Crystal	Case	Functional	Remark	Result
F/SiO2(0001) (α-quartz, F coverage 9.7 nm⁻²)	etch step (*O)SiF3 + *Si-F → *O-*Si + SiF4(g) (SiF4 leaving, with a neighbour's F; once the site has reacted with 1 HF), 1.44 nm² cell	HSE06-D3(BJ)//r2SCAN+rVV10	one edge is a state of the slab's back	calculated E_gap (thin slab, incl. surface states, before reaction) 7.74 eV; slab valence band maximum (VBM) including surface states, relative to vacuum, before reaction -10.19 eV; lowest unoccupied level of the slab relative to the vacuum level before reaction -2.46 eV; calculated electronic gap of the thin slab model at the TS geometry, counting surface states 7.67 eV; calculated E_g (thin slab with surface states, after the step, any gaseous product desorbed) 7.61 eV; top of the slab's occupied states relative to vacuum at the end of the step, with any evolved gas removed -9.95 eV
β-Si3N4(0001) with 6.0 NH2 and 6.0 NH per nm²	reaction Si-N-H* + BCl3 → Si-N-BCl2* + HCl (next cycle's ligand exchange; following N-H* + SiCl4 → N-SiCl3* + HCl and then N-SiCl3* + NH3 → N-SiCl2(NH2)* + HCl and then N-SiCl2(NH2)* + NH3 → N-SiCl(NH2)2* + HCl and then N-SiCl(NH2)2* + NH3 → N-Si(NH2)3* + HCl; the grafted Si is bonded to one NH of the surface), 1.50 nm² cell	r2SCAN+rVV10	-	calculated energy gap of the unreacted thin slab including surface states 3.64 eV; calculated post-reaction bandgap of the thin slab with surface states included and any volatile product desorbed 3.88 eV
hydroxylated MgO(111) (13.1 bridging OH nm⁻²)	etch step *Mg + *OH + HF(g) + HF(g) → *Mg-F + HF(g) + H2O(g) (HF turning OH into H2O, with a second HF as the proton's relay), 0.91 nm² cell	HSE06-D3(BJ)//r2SCAN+rVV10	-	calculated E_gap (thin slab, incl. surface states, before reaction) 3.84 eV; slab valence band maximum (VBM) including surface states, relative to vacuum, before reaction -4.51 eV; lowest unoccupied level of the slab relative to the vacuum level before reaction -0.67 eV
hydroxyl-covered monoclinic ZrO2(001) bearing 7.5 μ-OH per nm²	etch step HCl(g) → Cl (on 1 Zr) + H (on 1 O) (HCl splitting its H-Cl bond, starting over Zr and O), 1.07 nm² cell	HSE06-D3(BJ)//r2SCAN+rVV10	-	calculated E_gap (thin slab, incl. surface states, before reaction) 5.52 eV; slab valence band maximum (VBM) including surface states, relative to vacuum, before reaction -7.86 eV; lowest unoccupied level of the slab relative to the vacuum level before reaction -2.35 eV; calculated bandgap of the thin slab with surface states in the adsorbed-product configuration 5.18 eV